First-principles data

- amorphous SiO2 with 4.1 OH per nm², band of the torsion of CH3 bonded to N (mixed with the skeletal bend at Si bonded to two C, N and O; skeletal bend at Si bonded to four O; 2 modes per cell) at the reacting site after the step O-H* + SiMe3(NMe2) → O-SiMe2(NMe2)* + CH4, 1.5 nm² cell: r²SCAN+rVV10 (remark: one small patch, and a learned potential made the glass; noisy force constants; the product may have lower forms; less sure, as it couples to atoms that were held) relative contribution of the named vibration to the band 40 %
- otherwise hydrogen-terminated Ge(110) surface, band of the twist of SiH2 bonded to Ge and Si (mixed with the rock of SiH3 bonded to Si; one mode per cell) at the reacting site after the step Si2H6(g) → Si2H5* + H* (at two bonded surface atoms (bare Ge and bare Ge)), A_cell = 1.4 nm²: r²SCAN+rVV10 (remark: the product may have lower forms) relative contribution of the named vibration to the band 74 %
- hydroxylated monoclinic HfO2(-111), with 2.3 terminal OH and 2.3 bridging OH per nm², band of the torsion of OH bonded to Hf (mixed with the bend of OH bonded to Hf; the higher in wavenumber of 2 such; one mode per cell) at the reacting site after the step O-H* + HfI4 → O-HfI3* + HI, 1.3 nm² cell: r²SCAN+rVV10 (remark: the product may have lower forms) relative contribution of the named vibration to the band 63 %
- hydroxylated wz-ZnO(0001) with 5.6 OH per nm² in bridging positions, band of the bend of OH bonded to three Zn (mixed with the bend of OH bonded to Mo and Zn; the lower in wavenumber of 2 such; one mode per cell) at the reacting site after the step O-H* + MoO2Cl2 → O-MoO2Cl* + HCl, A_cell = 1.1 nm²: r²SCAN+rVV10 (remark: the slab has an unscreened polarization field; the product may have lower forms) relative contribution of the named vibration to the band 56 %
- bare Si(001)-2×1, band of the rock of BH2 bonded to two Ge (one mode per cell) at the reacting site after the step BH3(g) → BH2* + H* (at the two atoms of one dimer (bare Ge and bare Ge)), A_cell = 2.4 nm²: r²SCAN+rVV10 (remark: the product may have lower forms) relative contribution of the named vibration to the band 79 %
- hydroxylated alpha-Al2O3 (0001) carrying 15.3 × 10¹⁴ bridging OH/cm², band of the bend of CH bonded to two C and Hf (mixed with the bend of OH bonded to two Al; the 6th highest in wavenumber of 8 such; one mode per cell) at the reacting site after the step O-H* + Hf(MeCp)2Me(OMe) → O-Hf(MeCp)2(OMe)* + CH4, A_cell = 1.4 nm²: r²SCAN+rVV10 (remark: the product may have lower forms) relative contribution of the named vibration to the band 55 %
- β-Si3N4(0001) covered with NH2 (6.0 nm⁻²) and NH (6.0 nm⁻²), band of the bend of CH bonded to two C and Hf (mixed with the C-C stretch of CH bonded to two C and Hf; the 3rd highest in wavenumber of 5 such; 6 modes per cell) at the reacting site after the step N-H* + Hf(MeCp)2Me(OMe) → N-Hf(MeCp)2(OMe)* + CH4, A_cell = 1.5 nm²: r²SCAN+rVV10 (remark: the product may have lower forms) relative contribution of the named vibration to the band 61 %
- clean AlAs(110), band of the skeletal bend at C bonded to As and three C (mixed with the C-C stretch of CH3 bonded to C; rock of CH3 bonded to C; the highest in wavenumber of 3 such; 2 modes per cell) at the reacting site after the step AsH2C(CH3)3(g) → AsHC(CH3)3* + H* (at two bonded surface atoms (bare Al and bare As)), A_cell = 1.4 nm²: r²SCAN+rVV10 (remark: the product may have lower forms) relative contribution of the named vibration to the band 45 %
- hydroxylated MgO(111), with 13.1 bridging OH per nm², band of the symmetric Hf-Cl stretch of Cl bonded to Hf (mixed with the motion of the slab's own bonds; one mode per cell) at the reacting site after the step O-H* + HfCl4 → O-HfCl3* + HCl, A_cell = 0.9 nm²: r²SCAN+rVV10 (remark: the product may have lower forms; less sure, as it couples to atoms that were held) relative contribution of the named vibration to the band 45 %
- bare Co(0001), band of the twist of CH2 bonded to C and S (mixed with the rock of CH3 bonded to C; the lower in wavenumber of 2 such; one mode per cell) at the reacting site after the step EtSH → SEt* + H* (EtSH dissociates at a bond to H), 0.8 nm² cell: r²SCAN+rVV10 (remark: the product may have lower forms) relative contribution of the named vibration to the band 49 %
- clean (0001) surface of ruthenium, band of the bend of CH bonded to two C and Ru (the 6th highest in wavenumber of 7 such; 2 modes per cell) at the reacting site after the step aniline → NHPh* + H* (aniline dissociates at a bond to H), A_cell = 1.0 nm²: r²SCAN+rVV10 (remark: the product may have lower forms) relative contribution of the named vibration to the band 74 %
- (10-10) surface of AlN with one NH2 group bonded to each outermost aluminum and one hydrogen atom to each outermost nitrogen, band of the skeletal bend at N bonded to two C and Hf (mixed with the rock of CH3 bonded to C; antisymmetric Hf-N stretch of N bonded to two C and Hf; one mode per cell) at the reacting site after the step N-H* + Hf(NEtMe)4 → N-Hf(NEtMe)3* + HNEtMe, A_cell = 0.9 nm²: r²SCAN+rVV10 (remark: noisy force constants; the product may have lower forms) relative contribution of the named vibration to the band 34 %